Calculated properties

Task: estimate the RPBE result for the V adatom on Al/V-terminated D022 Al3V(112) (non-reconstructed surface) (remark: the same calculation in r2SCAN missed its lab check on pure metals' adatoms; its lowest form is V on Al's site plus Al adatom; uses lower magnetic states in which it wasn't relaxed; this ideal face wouldn't be stable in equilibrium).
Answer: migration barrier parallel to [11-1] 1.30 eV, sum of formation and migration energies for diffusion along [11-1], stoichiometric composition at 300 °C 2.89 eV, energy barrier for migration parallel to [11-1] from the lowest metastable minimum on the path 0.98 eV, transition state energy E<sub>TS</sub> along [11-1] with the unreconstructed defect as the energy zero 1.01 eV, migration energy E<sub>m</sub> for motion across [11-1] 1.97 eV and activation energy for diffusion perpendicular to [11-1] (formation + migration), stoichiometric crystal at 300 °C 3.55 eV

Q: What does HSE06 (partly with r²SCAN force constants) + T-matrix and Boltzmann transport give for N replacing O in rutile germanium(IV) oxide ([defect] = 1×10²⁰ cm⁻³, q = -1, ignoring scattering from mobile carriers) (remark: the same calculation in r2SCAN missed its lab check on dopants that give free carriers; the defect's scattering is probably a little low)?
A: The mean defect-induced phonon scattering rate at 1.5 THz is 0.028 ns⁻¹, the mean defect-induced phonon scattering rate at 2 THz is 0.093 ns⁻¹, the mean defect-induced phonon scattering rate at 3 THz is 0.69 ns⁻¹, the mean defect-induced phonon scattering rate at 4 THz is 4.1 ns⁻¹, the mean defect-induced phonon scattering rate at 6 THz is 27 ns⁻¹ and the mean defect-induced phonon scattering rate at 8 THz is 24 ns⁻¹.

Task: estimate the r²SCAN on HSE06 geometries result for the vacancy-H pair (Va<sub>Al</sub>–H<sub>i</sub>) in w-aluminium nitride (charge -1, spin 1/2, about Cs symmetry, nucleus: N with 4 Al at 1.89 to 1.93 Å, 2.87 Å from the atom with the most spin, mean of 2 alike).
Answer: ¹⁴N nuclear quadrupole coupling constant 0.11 MHz and net spin within the atom's Voronoi cell 0.038 electrons

Task: estimate the HSE06 on r²SCAN geometries result for a Zn atom (bonded to 4 O; 2.99 Å from the defect) at interstitial H (charge +1; as a hydroxyl; nearest metals Zn at 2.4 Å, Zn at 2.5 Å, Zn at 2.5 Å, In at 2.7 Å and Ga at 2.9 Å) in InGaZnO<sub>4</sub> in the amorphous phase (remark: such values missed their lab check; a learned potential made the glass).
Answer: nuclear quadrupole coupling constant C_Q of ⁶⁷Zn 25.7 MHz

Task: estimate the transition-state theory on rev-vdW-DF2//r²SCAN+rVV10 result for the reaction O-Hf(C5H5)(OH)2* + H2O → O-Hf(OH)3* + CpH (co-reactant's ligand exchange; following O-H* + HfCp(NMe2)3 → O-Hf(C5H5)(NMe2)2* + HNMe2 and then O-Hf(C5H5)(NMe2)2* + H2O → O-Hf(C5H5)(NMe2)(OH)* + HNMe2 and then O-Hf(C5H5)(NMe2)(OH)* + H2O → O-Hf(C5H5)(OH)2* + HNMe2; the grafted Hf is bonded to one O of the surface) on α-cristobalite SiO2(101) with 4.9 single silanols per nm² (1.63 nm² cell) (remark: r2SCAN+rVV10 missed its lab check on barriers; a higher saddle may lie on the way).
Answer: log10(rate/s⁻¹) per free site from the gas at 1 Torr, 100 °C -4.0, log10(rate/s⁻¹) per free site from the gas at 1 Torr, 200 °C -2.7, log10(rate/s⁻¹) per free site from the gas at 1 Torr, 300 °C -1.8, log10(rate/s⁻¹) per free site from the gas at 1 Torr, 400 °C -1.1, log10 of the rate constant in s⁻¹ from the adsorbed state at 100 °C -1.8 and log10 of the rate constant in s⁻¹ from the adsorbed state at 200 °C 1.3

Task: estimate the scalar-relativistic Hartree-Fock result for the isolated neutral Na–Sc diatomic system (lowest potential curve found, separated-atom asymptote set to zero) (remark: not checked against measurements).
Answer: interatomic potential at 0.9 Å 89.68 eV, interatomic potential at 1 Å 63.50 eV, interatomic potential at 1.1 Å 44.46 eV, interatomic potential at 1.2 Å 30.88 eV, interatomic potential at 1.3 Å 21.56 eV and interatomic potential at 1.4 Å 15.22 eV

Task: estimate the r²SCAN+rVV10 result for WOCl<sub>4</sub> on the bare NiAl(110) surface (molecular adsorption, coverage 1.08 nm⁻²) (remark: partly dissociated, with a bond stretched by over 18%).
Answer: deformation energy of the substrate 0.31 eV, adsorbate deformation energy 3.12 eV, interaction energy of the deformed adsorbate and surface -5.93 eV, non-local dispersion part of the adsorption energy -0.63 eV, change in zero-point energy upon adsorption 0.00 eV and highest harmonic vibrational frequency of the adsorbate 830 1/cm

Task: estimate the DFT-r2SCAN result for interstitial O in amorphous In-Ga-Zn oxide (In:Ga:Zn = 1:4:1) (charge -1, with O bonded to Ga at 2.02 Å, In at 2.10 Å, In at 2.20 Å) (remark: a learned potential made the glass).
Answer: net charge on that O (Bader partitioning) -0.92 e

Task: estimate the rev-vdW-DF2//r²SCAN+rVV10 result for the reaction H* + H* → H2(g) (recombinative desorption) at the two atoms of one dimer (Si-H and Si-H) on otherwise clean Si(001)-(2×1) with one subsurface P atom directly below the reaction site (slab model with a 2.36 nm² lateral cell) (remark: not checked against measurements).
Answer: reaction energy to the separated products 1.83 eV, ΔE(ads. products), pre-desorption reaction energy 1.75 eV and desorption energy of the gaseous product 0.08 eV

Q: What does DFT-r2SCAN give for Sn-doped SiGe (F-43m, 3.7×10²⁰ cm⁻³, 1.56% of Si sites substituted) (ordered alloy supercell, periodic charge-neutral doping, pristine r2SCAN lattice constants, SOC not included) (remark: the same calculation in HSE06 missed its lab check)?
A: The calculated bandgap shift upon doping, measured between the host-like band edges is -0.017 eV.

Q: What does r²SCAN+rVV10 give for a C atom (in C2H6Si; bonded to 3 H and Si; one of 2 alike) of the adsorbed product of the step SiMe3* → SiMe2* + Me* (earlier: SiMe3(NMe2) dissociates at its bond to NMe2) on bare Cu(111) surface (adsorption density 1.14 nm⁻²) (remark: the product may have lower forms)?
A: The d<sub>min</sub>(C–H) is 1.09 Å, the distance from C to its farthest bonded H neighbor is 1.10 Å, the interatomic distance between bonded C and Si atoms is 1.89 Å and the vertical offset Δz from the highest non-H atom of the pre-adsorption surface is 3.1 Å.

Task: estimate the B2GP-PLYP-D3(BJ)//ωB97X-D3(BJ) result for gaseous Y(MeCp)2 (name: bis(methylcyclopentadienyl)yttrium) (remark: not checked against measurements).
Answer: vertical IE 4.61 eV, adiabatic IP 4.59 eV, vertical first electron affinity 0.17 eV, AEA 0.29 eV and anion vertical detachment energy 0.29 eV

Q: What does LAK + Landauer transport give for the asymmetric 40.5° grain boundary (5 -14 3)/(-5 -13 6) (Σ23) in bcc Ta (remark: the same calculation in r2SCAN missed its lab check)?
A: The RA is 0.974 fΩ m², the mean electron reflectance with the (5 -14 3) grain as the incident side is 62.0 %, the mean electron reflectance with the (-5 -13 6) grain as the incident side is 61.5 % and the Landauer conductance per unit cross-sectional area is 0.6340 ×10¹⁵ S/m².

Task: estimate the ωB97M(2)//PBE0-D3(BJ) result for the gas-phase reaction Mg(OMe)2 → MgH(OMe) + HCHO (remark: not checked against measurements; the saddle lies below the separated products).
Answer: enthalpy of activation at 298 K (one step) 160.1 kJ mol⁻¹

Task: estimate the rev-vdW-DF2 result for the dissociation of adsorbed CO<sub>2</sub> into adsorbed CO and O on C-precovered Ir(111) (3.9 C atoms per nm²) (slab area 1.03 × 10⁻¹⁴ cm² per cell) (remark: this method missed its lab check on clean surfaces' barriers; the search may have missed a lower arrangement of the layer).
Answer: E<sub>a</sub> from the adsorbed reactant 0.97 eV, reverse reaction barrier with respect to separately adsorbed products 1.16 eV, E<sub>a</sub>,app (from the gas-phase reactant) 0.78 eV and TS energy shift, covered minus clean surface, gas-referenced 0.46 eV

Q: What does HISS give for the As-vacancy pair (As<sub>N</sub>–Va<sub>Ga</sub>) in wurtzite gallium mononitride (total spin moment of 0 μB in the -1 charge state and 1 μB in the -2 charge state) (remark: the same atoms are lower as another defect; a lower electronic state was found; other motions may carry the capture; one charge is never the lowest (negative U); such barriers missed their lab check, and real ones can be far lower)?
A: The Marcus barrier for hole capture in charge state -2 is 0.81 eV.